TiVN (P3m1), (11-20) surface, 5.8 Å film / PBEsol / density of states within about 0.2 eV of the Fermi level: 0.833 states/eV per atom / spin polarisation near the Fermi level: 7.48 % / largest spin moment on one atom: 0.518 μB
monoclinic ScTe2 (C2/m) / HSE06 / density of states within about 0.4 eV of the Fermi level: 0.263 states/eV per atom
Fe3Co2 (I4/mmm), neutral Co-on-Fe antisite (next to 8 Co), 25-atom cell, Fe-rich / SevenNet-l3i5 (machine-learned potential) / formation energy: 1.3 eV
Ti4InSnC2 (P-6m2), (11-20) surface, 6.2 Å film / HSE12s / density of states within about 0.2 eV of the Fermi level: 0.553 states/eV per atom
rhombohedral Al3Pt4Sc (R-3m), neutral Pt-on-Sc antisite (Pt(Sc)), supercell of 32 atoms / HSE06 / density of states within about 0.4 eV of the Fermi level: 0.243 states/eV per atom
HfSTe, 2D slab / r2SCAN / lattice constant a: 3.831 Å / lattice constant b: 6.582 Å / height between the outermost atoms: 3.627 Å
Ga4P3As (P2221), Ge substituting for As, 1 in 4 / MACE-MPA-0 (machine-learned potential) / substitution energy: 0.9 eV
orthorhombic InZr3N (Cmcm) / LAK / density of states within about 0.4 eV of the Fermi level: 0.501 states/eV per atom